Task: estimate the PBE0-D3(BJ)//ωB97X-D3(BJ) result for gaseous P(SH) (name: (sulfanyl)phosphorus) (remark: not checked against measurements).
Answer: vertical detachment energy (VDE) of the anion 1.32 eV

Task: estimate the RPBE//rev-vdW-DF2 result for Ru(OH)F4* dissociation into RuF4* and OH* on Ru(0001).
Answer: forward barrier E_a,fwd, referenced to the adsorbed reactant 0.46 eV

Task: estimate the r²SCAN with HSE06 band edges result for Ir_Si in β-trisilicon tetranitride (P6_3/m, No. 176) (remark: spin-orbit coupling matters here, and is left out; less sure for a partly filled d or f shell; a charge may not be stable; the carriers may be the host's own; the host's gap may be too narrow).
Answer: double donor level (+/2+) above E_v 0.11 eV and double donor level (+/2+) below E_c 5.66 eV

Task: estimate the scalar-relativistic ωB97M-V result for an isolated pair of neutral Te and Lu atoms (lowest electronic state found, relative to the separate atoms) (remark: not checked against measurements).
Answer: E_int at R = 0.4 Å 8122.1 eV, E_int at R = 0.45 Å 5579.9 eV, E_int at R = 0.5 Å 3953.0 eV, E_int at R = 0.6 Å 2141.8 eV, E_int at R = 0.7 Å 1224.0 eV and E_int at R = 0.8 Å 721.2 eV